Computed values

[DFT (r2SCAN)] stannite Cu2HgSnSe4 [I-42m], +1.5% uniaxial strain along [110]: cell parameter a = 5.910 Å, lattice parameter c = 11.36 Å, density = 6.380 g/cm^3, mean nearest-neighbour (NN) spacing = 2.477 Å, shortest Hg–X distance (X in the first shell) = 2.690 Å, d_max from Hg to its first coordination shell = 2.693 Å [observed: unstrained Cu2HgSnSe4 (tetragonal, I-42m): a = 5.818 Å, density = 6.47 g/cm³]
[DFT (r2SCAN)] Ca3SnF2 [Cmcm], (001) plane strained biaxially by +1.6%: cell parameter a = 9.119 Å, unit-cell parameter b = 11.80 Å, lattice parameter c = 5.214 Å, density = 3.279 g/cm^3, mean nearest-neighbour (NN) spacing = 2.471 Å, shortest F–X distance (X in the first shell) = 2.293 Å